When SiMe3(NMe2) adsorbed on GaAs(100)-(2×2), ending in As-S pairs (molecularly adsorbed at 0.78 per nm²) is calculated with r²SCAN+rVV10 (remark: not checked against measurements), the adsorption energy (negative if bound) is -0.67 eV.
We ran RPBE//rev-vdW-DF2 on Cl-precovered (10.3 atoms/nm²), Si-terminated C54-TiSi2(111) with adsorbed SiCl4 (A = 1.36 nm²) (remark: the same calculation in rev-vdW-DF2 missed its lab check on clean surfaces; the surface itself rearranges; the layer rearranges into a lower form than its reference; an adsorbed state may be short-lived; the layer has a lower arrangement that the search missed; may include a further rebuilding of the surface) and found that its adsorption energy (negative if bound) is 0.24 eV and its change in adsorption energy from the clean surface (positive if weaker) is 0.02 eV.
We ran r²SCAN+rVV10//rev-vdW-DF2 on CH3C(CH3)C(CH3)CH3* on Al/Ru-terminated RuAl(110) (remark: the same calculation in rev-vdW-DF2 missed its lab check; the slab's lower magnetic state isn't used) and found that its adsorption energy (negative if bound) is -1.35 eV and its formation energy (against CH4(g) and H2(g)) is 3.70 eV.
We ran rev-vdW-DF2 on HF on Si-terminated tetragonal WSi2(112) with 12.1 preadsorbed F atoms per nm² (A = 1.24 nm²) (remark: this method missed its lab check on clean surfaces; the surface itself rearranges; an adsorbed state may be short-lived; the layer has a lower arrangement that the search missed; the search may have missed a lower arrangement of the layer; may include a further rebuilding of the surface) and found that its adsorption energy (negative if bound) is -0.31 eV and its change in adsorption energy from the clean surface (positive if weaker) is -0.05 eV.
When CH3 adsorbate on Al/Cu-terminated η2-CuAl(001) slab (axes b < c < a) is calculated with optB88-vdW//rev-vdW-DF2 (remark: the same calculation in rev-vdW-DF2 missed its lab check), the adsorption energy (negative if bound) is -2.50 eV and the formation energy (against CH4(g) and H2(g)) is -0.08 eV.
When aniline adsorbed on GaN(0001), with three Cl for every four top Ga atoms (molecularly adsorbed at 0.95 per nm²) is calculated with rev-vdW-DF2//r²SCAN+rVV10 (remark: not checked against measurements; the slab has an unscreened polarization field; a bond of the surface opens), the adsorption energy (negative if bound) is -0.44 eV.
When MoO2Cl2 on CO-precovered Mo(110) (10.7 CO/nm²) (A = 1.12 nm²) is calculated with rev-vdW-DF2 (remark: this method missed its lab check on clean surfaces; it may split as it lands), the adsorption energy (negative if bound) is -1.37 eV and the change in adsorption energy from the clean surface (positive if weaker) is 3.62 eV.
When SiCl4 on CH3-covered, Si-terminated NiSi2(111) (CH3 coverage 3.5 nm⁻²) (A = 1.15 nm²) is calculated with rev-vdW-DF2 (remark: this method missed its lab check on clean surfaces), the adsorption energy (negative if bound) is -0.44 eV and the change in adsorption energy from the clean surface (positive if weaker) is -0.03 eV.
When SOCl2 adsorbed on bare monoclinic HfO2(-111) (coverage 0.76 per nm², intact) is calculated with r²SCAN+rVV10 (remark: not checked against measurements; partly dissociated, with a bond stretched by over 18%; at best metastable, as a reacted form is lower in r2SCAN+rVV10), the adsorption energy (negative if bound) is -2.15 eV.
We ran r²SCAN+rVV10//rev-vdW-DF2 on Si2H6 adsorbed on Ni-terminated δ-Ni2Si(100) (axes b < a < c) precovered with 2.9 CH2CHCH2 per nm² (1.05 nm² cell) (remark: the same calculation in rev-vdW-DF2 missed its lab check on clean surfaces; the layer rearranges into a higher form than its reference, and a lower one may exist; it may split as it lands) and found that its adsorption energy (negative if bound) is -2.24 eV and its change in adsorption energy from the clean surface (positive if weaker) is 1.21 eV.
We ran rev-vdW-DF2//r²SCAN+rVV10 on SiH3(NMe2) adsorbed on β-Si3N4(0001) with 6.0 Si-H and 6.0 NH per nm² (molecularly adsorbed at 0.67 per nm²) (remark: not checked against measurements) and found that its adsorption energy (negative if bound) is -0.47 eV.
When Sn(NMe2)4 adsorbed on bare Cu(100) (molecularly adsorbed at 0.99 per nm²) is calculated with r²SCAN+rVV10 (remark: this method missed its lab check; partly dissociated, with a bond stretched by over 18%; at best metastable, as a reacted form is lower in r2SCAN+rVV10), the adsorption energy (negative if bound) is -2.88 eV.
When pyridine adsorbed on α-cristobalite SiO2(101) with 4.9 Cl per nm² (coverage 0.61 per nm², intact) is calculated with ωB97M-V//r²SCAN+rVV10 (remark: not checked against measurements), the adsorption energy (negative if bound) is -0.45 eV.
We ran r²SCAN+rVV10//rev-vdW-DF2 on N2H4 on Rh(111) with 9.9 preadsorbed F atoms per nm² (A = 1.01 nm²) (remark: the same calculation in rev-vdW-DF2 missed its lab check on clean surfaces; the slab's lower magnetic state isn't used) and found that its adsorption energy (negative if bound) is -3.91 eV and its change in adsorption energy from the clean surface (positive if weaker) is -2.15 eV.
When Ti(CH3)Cl3 on CH3CH(CH2)CH3-covered, Al-terminated Al3Ti(110) (CH3CH(CH2)CH3 coverage 3.6 nm⁻²) (A = 1.4 nm²) is calculated with optB88-vdW//rev-vdW-DF2 (remark: the same calculation in rev-vdW-DF2 missed its lab check on clean surfaces), the adsorption energy (negative if bound) is -0.77 eV.
When RuH2(PF3)4 on PF3-precovered Ru(0001) (1.9 PF3/nm²) (A = 1.59 nm²) is calculated with optB88-vdW//rev-vdW-DF2 (remark: the same calculation in rev-vdW-DF2 missed its lab check on clean surfaces; an adsorbed state may be short-lived; it may split as it lands), the adsorption energy (negative if bound) is -1.20 eV.